First-principles data

Q: What does RPBE on rescaled r2SCAN geometries give for cleavage along a (0001) plane decorated with F interstitials in Ru in P6_3/mmc, #194 (3.95 F atoms/nm² (1 per 4 primitive surface cells), charge-neutral supercell, cleaved between atomic layers 2.13 Å apart) (remark: not checked against measurements)?
A: The change in the work of rigid separation from the pure host value, per fluorine atom is -4.11 eV, the rigid-block cohesive strength estimated at the separation of maximum traction in r2SCAN is 19.8 GPa and the peak traction change Δσ_max/σ_max,0 relative to the pure crystal (estimated at the r²SCAN peak opening) is -43.3 %.

Q: What does RPBE on rescaled r2SCAN geometries give for cleavage through a sheet of interstitial F in the (111) plane of Al in Fm-3m (3.63 F per nm² or 1 per 4 primitive cells of the plane, neutral cell, cut between atomic planes 2.30 Å apart) (remark: not checked against measurements)?
A: The change in the work of rigid separation from the pure host value, per fluorine atom is -1.51 eV, the rigid-block cohesive strength estimated at the separation of maximum traction in r2SCAN is 4.68 GPa and the peak traction change Δσ_max/σ_max,0 relative to the pure crystal (estimated at the r²SCAN peak opening) is -56.7 %.

Q: What does PBEsol on rescaled r2SCAN geometries give for cleavage along a (111) plane decorated with F interstitials in Si in Fd-3m, #227 (1.95 F atoms/nm² (1 per 4 primitive surface cells), charge-neutral supercell, cleaved between atomic layers 2.36 Å apart) (remark: not checked against measurements)?
A: The change in the work of rigid separation from the pure host value, per fluorine atom is -2.55 eV, the rigid-block cohesive strength estimated at the separation of maximum traction in r2SCAN is 16.9 GPa and the peak traction change Δσ_max/σ_max,0 relative to the pure crystal (estimated at the r²SCAN peak opening) is -20.8 %.